Simulation summary

## TiCrAs in P$\bar{6}$2m, no. 189, (10$\bar{1}$1)-oriented surface
r2SCAN results
surface energy γ: 1.59 J/m^2

## Ag$_{2}$HgZnCl$_{4}$ in I$\bar{4}$2m, no. 121
HSE06 results
calculated bandgap: 2.41 eV

## ScTi$_{2}$O$_{5}$ in Cc, no. 9
r²SCAN+U results
K$_{0}$: 187 GPa

## V$_{6}$ZnSn in Pmm2, no. 25
r2SCAN results
remark: the magnetic order is undecided
largest local moment: 1.66 μ_B
saturation magnetization: 0.00 T
Fermi-level spin polarization magnitude: 0.00 %

## SrSn$_{8}$ in P$\bar{3}$m1, no. 164, spin-unpolarized
r²SCAN+rVV10 results
ΔH$_{f}$: -0.18 eV per atom

## SrCuZnF$_{7}$ in P2$_{1}$/c, no. 14
HSE06 results
ΔH$_{f}$: -2.59 eV per atom

## HfNb$_{2}$O$_{5}$ in P$\bar{1}$, no. 2
r2SCAN results
cell volume per atom: 12.6 Å^3/atom

## Sc$_{3}$Co$_{3}$InGe$_{2}$ in P$\bar{6}$2m, no. 189, double counting: fixed, kelvin: 600
PBEsol+DMFT at 600 K with a fixed double counting, paramagnetic results
E$_{g}$ (DMFT, paramagnetic): 0.0 eV
DMFT mass enhancement: 1.80
DMFT electronic specific heat coefficient per formula unit: 30.3 mJ/(mol K²)
largest dynamically screened local magnetic moment along a single axis in the paramagnetic phase (DMFT): 0.60 μ_B
max. local √⟨m_z²⟩ (DMFT): 1.53 μ_B

## CuFeO(OH)$_{2}$F in P2$_{1}$/m, no. 11
r²SCAN+U+rVV10 results
shear modulus μ: 30 GPa
tensile modulus: 78 GPa

## Sn$_{2}$NbTe$_{6}$ in Pcc2, no. 27
r²SCAN+rVV10 results
cell volume per atom: 31.0 Å^3/atom

## Be2B2O5 in C2
HSE06 results
calculated smallest valence-to-conduction band separation at the same k-point: 8.24 eV

## Ni$_{3}$V$_{5}$Te$_{8}$ in Pm, no. 6
r²SCAN+rVV10 results
ρ$_{calc}$: 6.69 g/cm³
energy above the lowest-energy combination of other phases: 98 meV per atom
cohesive energy of the solid: 4.09 eV per atom
density of states at the Fermi level: 0.38 per eV per atom

## Ra$_{4}$Bi$_{2}$O$_{9}$ in P$\bar{1}$, no. 2, (001)-oriented surface
r2SCAN results
surface energy γ: 0.78 J/m^2

## MnFeAl in P63/mmc, (11-24) surface
r2SCAN results
remark: perhaps lowered by a distortion
surface energy γ: 1.91 J/m^2

## Ba$_{2}$HfNbTe$_{6}$ in P$\bar{1}$, no. 2
r2SCAN results
calculated smallest valence-to-conduction band separation at the same k-point: 0.60 eV

## Y$_{2}$RhSb in Pnma, no. 62, (001)-oriented surface
r2SCAN results
surface energy γ: 0.98 J/m^2

## CaNdNi6 in R3m
r2SCAN results
ρ$_{calc}$: 7.71 g/cm³
energy above the lowest-energy combination of other phases: 4 meV per atom
density of states at the Fermi level: 0.65 per eV per atom

## lithium manganese(III) oxide in I4$_{1}$/a, no. 88
r²SCAN+U results
maximal altermagnetic spin-splitting energy: 0.49 eV
average altermagnetic (AM) splitting of opposite-spin bands: 0.157 eV
energy of the lowest non-altermagnetic order relative to the lowest altermagnetic order: 3.8 meV per magnetic atom

## Co3TiS5 in P-3m1
r²SCAN+rVV10 results
cell volume per atom: 14.8 Å^3/atom

## Zr$_{2}$SnS$_{6}$ in C2/m, no. 12
r²SCAN+rVV10 results
calculated smallest valence-to-conduction band separation at the same k-point: 0.33 eV

## HfMnNiZn$_{2}$Ge$_{4}$ in Amm2, no. 38
r2SCAN results
remark: the magnetic order is undecided
largest local moment: 3.47 μ_B
saturation magnetization: 0.24 T
Fermi-level spin polarization magnitude: 11 %
energy gain of the FM state over the most stable alternative spin configuration: 2 meV per magnetic atom

## CaSiO3 in C2/c
HSE06 results
calculated smallest valence-to-conduction band separation at the same k-point: 6.59 eV

## Ca7LaCo8N8 in P-4m2, double counting: fixed, bands: r2scan, kelvin: 600
r²SCAN+DMFT at 600 K with a fixed double counting, paramagnetic results
E$_{g}$ (DMFT, paramagnetic): 0.0 eV
largest dynamically screened local magnetic moment along a single axis in the paramagnetic phase (DMFT): 0.92 μ_B

## TaVC in P3m1, no. 156
r2SCAN results
magnetic moment: 0.00 μ_B/atom